DFT results

hexagonal La$_{2}$O$_{3}$ (No. 164), oxygen divacancy, charge +1, spin 1/2, on the O site with 6 La at a mean 2.73 Å and the O site with 4 La at a mean 2.39 Å, about Cs symmetry, nucleus: La with 5 O at 2.32 to 2.77 Å, 4.09 Å from the atom with the most spin, mean of 2 alike by r2SCAN on HSE06 geometries (remark: hardly checked against measurements for such a metal; the orbital term is left out, and may be large; the isotropic part lacks core polarization) → ¹³⁹La isotropic hyperfine coupling constant -48.9 MHz, anisotropic ¹³⁹La hyperfine coupling constant b (A∥ = a + 2b) 23.7 MHz